Simulation summary

amorphous SiO2 with 4.1 OH per nm², C atom (in C4H10OSi; bonded to 3 H and C) of the adsorbed product of the step O-H* + O-Si(nPr)(OMe)2* → (O)2Si(nPr)(OMe)* + MeOH (earlier: Si(nPr)(OMe)3 binds at O-H and loses OMe as MeOH), coverage 0.69 per nm² / PBEsol ΔSCF on r²SCAN+rVV10 geometries (remark: its lab check passed, but had no case like this; one small patch, and a learned potential made the glass; the surface is metastable, as it has a lower form; the product may have lower forms) / E_B(C 1s) (adsorbate-free surface E_vac = 0, calibrated to one experimental line): 290.64 eV